DFT results

Formula & Space group & System & Theory & Result \\
\hline
cubic GaAl3N4 (gallium aluminum nitride) & P-43m & substitutional C on the N site (CN), C doping level: 25% & mBJ & total spin moment m_s of the cell 1 μB; largest atomic spin magnetic moment 0.340 μB \\
trigonal Pb2MgSSe2 & P-3m1 & neutral Pb-on-Mg antisite defect (PbMg), 24-atom supercell & r²SCAN & average outward displacement of the defect's nearest neighbors 0.162 Å; maximum host-atom displacement 0.162 Å \\